Simulation summary

GGA-PBE gives CdIn (P-6m2) an E_f of 0.04 eV/atom. DFT-LDA gives Ni (Fm-3m) a total magnetic moment per atom of 0.60 Bohr magnetons per atom. As measured, it has a saturation moment per atom of 0.604 μB (fcc, 0 K).